{"compound": "CaPdCu4", "space_group": "P-6m2", "method": "r2SCAN", "real part of the dielectric constant at a wavelength of 633 nm": -8.4, "ε2 at 633 nm": 11}
{"compound": "Sr2BaF8", "space_group": "Cm", "method": "r2SCAN", "hull distance [meV/atom]": 71, "atomization energy per atom [eV/atom]": 4.54, "crystallographic density Dx [g/cm3]": 4.39}
{"compound": "C24H20I2N4O10", "space_group": "P-1", "method": "r2SCAN+rVV10", "iodine electric field gradient (Vzz) [×10²¹ V/m²]": 109, "(Vxx − Vyy)/Vzz at the I site": 0.09, "I NQCC (absolute value) [MHz]": 1812, "max. NQR freq. (I) [MHz]": 543}
{"compound": "C18H28Br2", "space_group": "P-1", "method": "HSE06", "theoretical minimum direct band gap [eV]": 5.04, "theoretical band-gap energy (incl. SOC) [eV]": 5.01}